DFT results

compound	space group	case	theory	remark	result
ordered Sn$_{0.25}$Si$_{0.25}$Ge$_{0.5}$	#6	Ge$_{\mathrm{Si}}^{0}$ (next to 4 Ge), 32-atom supercell, elemental reference states	LAK	doubtful: it includes the strain energy of another functional's geometry	formation energy E$_{f}$ -0.08 eV
RhMnHf$_{2}$	#123	(110) facet, 8.9 Å thick layer	DFT (PBEsol)	-	surface formation energy 2.37 J/m^2
xifengite (Fe$_{5}$Si$_{3}$)	-	W$_{\mathrm{Fe}}$ (15-fold site), 1 in every 20 substituted	DFT (PBEsol)	-	DOS within ~0.4 eV of E$_{F}$ 0.879 states/eV per atom; spin polarisation of the electronic states near the Fermi level -29.60 %; net spin magnetic moment per cell 25.84 μB; largest atomic spin magnetic moment 1.829 μB
Mg6Y6Rh2Ag2ZnAu	P-6	-	PET-MAD-S 1.6 (machine-learned potential)	-	mean atomic volume 22.5 A^3/atom
Ga$_{3}$In$_{4}$N$_{7}$	#160	In$_{\mathrm{Ga}}^{0}$ (site 1 of 3), 42-atom supercell, elemental reference states	PET-OMat-S (machine-learned potential)	-	formation energy E$_{f}$ 0.78 eV
Rb$_{2}$TeSe$_{2}$	#36	(110) facet, 19.0 Å thick layer	DFT (PBEsol)	-	surface formation energy 0.23 J/m^2
CsRbO	R3m	(11-20) surface, 4.1 Å film	MGGAC	-	E$_{vac}$ − E$_{VBM}$ 1.71 eV
NbNaK$_{2}$O$_{4}$	#82	-	BEEF-vdW	doubtful: it includes the strain energy of another functional's geometry	formation energy -2.29 eV per atom
Pd$_{3}$Fe	#12	-	r2SCAN meta-GGA	-	a-axis lattice constant 5.475 Å; unit cell dimension b 5.475 Å; c lattice constant 8.154 Å
Ir$_{2}$LaGeP	#129	(100) facet, 8.3 Å thick layer	r2SCAN meta-GGA	-	DOS within ~0.2 eV of E$_{F}$ 0.550 states/eV per atom
wurtzite-stannite HgCu$_{2}$SiS$_{4}$	-	Mo$_{\mathrm{Si}}$, 1 in every 4 substituted	r2SCAN meta-GGA	doubtful	largest atomic spin magnetic moment 1.207 μB
TaHfSe$_{2}$Te$_{2}$	#10	isolated sheet, 2L	r2SCAN+rVV10+SOC	-	workfunction 4.67 eV